First-principles data

With r²SCAN+rVV10, we obtain for the (110) ZnGaAlGeP4 surface (I-4) (remark: may be polar) an E_surf of 1.13 J/m².
Calculations on the (11-21) hexagonal niobium disilicide surface with DFT-r2SCAN yield a work function φ of 4.32 eV. Experiment gives NbSi2 (P6222) a work function of 4.19 eV (298 K).
Calculations on Sc2Cr2GeO11 (R-3) with DFT-HSE06 yield a calculated energy gap of 3.17 eV.
Calculations on BaSc2In2O (P4/mmm) with DFT-r2SCAN yield a bulk modulus of 65 GPa.
With DFT-r2SCAN, we obtain for the (101) copper metavanadate surface (P-1) an E_surf of 0.52 J/m².
Calculations on CrSb2O6 (C2/c) with r²SCAN+U yield a ΔH_f of -1.83 eV/atom.
Calculations on BaAlTaO5 (Cmce) with DFT-r2SCAN yield a density of 6.68 g/cc, a decomposition energy ΔE_d (compound minus competing phases) of 46 meV atom⁻¹ and a cohesive energy per atom of 6.74 eV/atom.
With r²SCAN+rVV10, we obtain for Sr2Ir2Zn (P-3m1) a ΔH_f of -0.21 eV/atom.
With HSEsol, we obtain for Ba4Ga2HfTeO12 (R-3m) a mean atomic volume of 13.0 Å^3/atom.
Calculations on Ti28N33 (Fmmm) with DFT-r2SCAN yield a calculated energy gap of 0.00 eV.
With DFT-HSE06, we obtain for SnTe (I4/m) a calculated smallest direct band-gap energy E_g,dir of 1.09 eV. In the lab, SnTe (NaCl type, Fm-3m) shows a band gap of 0.18 eV (300 K).
With DFT-HSE06, we obtain for MgNb4O10 (P1) a calculated energy gap of 1.26 eV.
With DFT-r2SCAN, we obtain for the (100) CoPt3Sn4 surface (Cmce) (slab: large) a r2SCAN-calculated fluorine adsorption energy ΔE_F of -0.64 eV.
Calculations on monoclinic Y2O3 (C2/m) with DFT-r2SCAN yield a r2SCAN-calculated ε_inf of 4.03. Experimentally, Y2O3 (Ia-3) has an electronic permittivity of 3.72 (square of refractive index).
With DFT-r2SCAN, we obtain for Hf2Nb2C3As (P63/mmc) a density of 10.16 g/cc, a decomposition energy ΔE_d (compound minus competing phases) of 26 meV atom⁻¹, a cohesive energy per atom of 7.33 eV/atom and a N(E_F) of 0.53 per eV per atom.
With DFT-PBEsol, we obtain for the (331) surface of HfRe (Fd-3m) a work function φ of 3.81 eV.